{"formula": "Cu₄RhTa", "sg": "F4̄3m", "xc": "r2SCAN meta-GGA", "atomic volume [Å³/atom]": 13}